First-principles data

We ran DFT-PBE on orthorhombic calcium zirconium oxide(100) (Pnma) (11.6 Å thick) and found that its mean distance to the nearest neighbour is 2.091 Å, its distance between the film's outermost nuclei is 10.47 Å and its shortest distance between two atoms is 1.943 Å.